DFT results

Zr4GaC2P (P-6m2) by PBEsol → computed energy band gap 0.0 eV